First-principles data

[r2SCAN] N₂Sc₃Sn₂Ti [P3m1]: ρ(300 K) = 21 micro-ohm cm
[r2SCAN] T′-phase lanthanum copper oxide: ρ(300 K) = 30 micro-ohm cm